revPBE predicts that Ni2GeSi (space group Pmn21) (+2% uniaxial strain along [100]) has a computed band gap of 0.00 eV.
PBE0@PBE gives AsF6Li (space group R-3, No. 148) (uniaxial [11-20] strain of -2%) a computed band gap of 8.38 eV.